{"formula": "MoSe₂Te₆W₃", "sg": "Pm, monoclinic", "case": "(001) plane strained biaxially by -4.5%, remaining dimensions unchanged", "xc": "LDA", "density of states within about 0.4 eV of the Fermi level [states/eV per atom]": 0.304}